formula, space group, system, functional, remark, result
LaAs2, Cc, start: r²SCAN, G0W0@r²SCAN, -, least direct gap by G0W0 from r2SCAN 1.39 eV; excess of the least direct gap over the band gap by G0W0 from r2SCAN 0.29 eV
ThHg3, P63/mmc, -, "phonons alone in PBEsol, at 300 K", -, mean free path of electrons at 300 K 6.3 nm
Pb4Ta5Te2Se8, R3m, -, r²SCAN+rVV10, the magnetic order is undecided, net magnetic moment 0.0 μB/atom
Zr2RuPd, Fm-3m, -, r²SCAN, -, calculated band gap 0.0 eV
YRu2Si2, I4/mmm, -, "r²SCAN, from the optical spectrum", -, plasma energy of the free electrons 4.67 eV
Y3Ni4B4C3, I4/mmm, -, "r²SCAN+rVV10, from the Fermi surface", -, mean plasma frequency 3.20 eV
PtZnSi, P4/nmm, -, r²SCAN, -, density 9.71 g/cm³; cohesive energy 4.43 eV/atom; states at Fermi level 0.337 per eV per atom
Na3TaSeS3, R3m, -, r²SCAN, -, volume 24 Å³/atom